Calculated properties

Crystal  Symmetry  Method  Result
monoclinic As1 La4 S2 Si1  P2/m  r2SCAN+rVV10  plasma frequency ωp 3.27 eV; rms Fermi velocity ⟨v_F²⟩^(1/2) 6.44 ×10⁵ m/s; ρ0 × λ 29.6 ×10⁻¹⁶ Ω m²; smallest principal plasma frequency 3.27 eV; Drude plasma energy (maximum over directions) 3.29 eV; ρλ product along the best axis 29.1 ×10⁻¹⁶ Ω m²
tetragonal Ba1 Pt1 Ti1  P4/nmm  r2SCAN  average Bader volume per Ba atom 30.8 Å^3; average Bader volume per Ti atom 12.0 Å^3; average Bader volume per Pt atom 36.8 Å^3